Within HSE06 hybrid DFT, rhombohedral Zn3InAlSe6 (R3, no. 146) (-1.5% (0001) biaxial strain) is found to have a theoretical direct gap Eg,dir of 2.429 eV, an optical transition energy (median) of 6.527 eV, a strain energy per atom of 3.432 meV atom⁻¹ and a mean in-plane stress σ∥ (positive = tensile) of -1.319 GPa. Within WC, trigonal CdZrN2 (P3m1, no. 156) is found to have a theoretical direct gap Eg,dir of 1.237 eV. CaHF (Pmmn) was studied in B1WC, where its theoretical direct gap Eg,dir equals 3.693 eV and its optical transition energy (median) equals 10.43 eV. InTaO4 (Cmcm) (-0.8% biaxial strain in the (001) plane) was studied in optB88-vdW, where its theoretical direct gap Eg,dir equals 3.036 eV.